Computed values

HgTaO3 [P41212] was studied in DFT-PBEsol, where its theoretical minimum direct energy gap equals 2.89 eV.